First-principles data

YLaSe4 (P4mm); r²SCAN; difference between the maximum and minimum plasma frequencies (r2SCAN): 6.14 eV